Task: estimate the AM05 result for As3Ca2Cs3Rb2 (space group Imm2, orthorhombic).
Answer: mixing energy relative to Rb5Ca2As3 and Cs5Ca2As3 in the I4/mmm structure 5.942 meV atom⁻¹